Calculated properties

Crystal, Symmetry, Case, Functional, Result
titanium orthosilicate (TiSiO4), Cmmm, -, PET-OMAD-S (machine-learned potential), bulk modulus B 247 GPa
Mn3Ga2Al intermetallic, Cmmm, -, r²SCAN, magnetization M 1.4 μB per atom
Ca2SeTe, P-6m2, -, r²SCAN, calculated density 3.289 g cm⁻³; mean nearest-neighbour distance 3.016 Å; length of lattice vector a 5.224 Å; cell parameter along the c axis 6.126 Å; average distance from the Ca site to its 4 nearest neighbors 3.028 Å
PtZnAg2 intermetallic, P4mm, on the lattice of PtAuAg2, r²SCAN, mean nearest-neighbour distance 2.739 Å; average distance from the Zn site to its 12 nearest neighbors 2.797 Å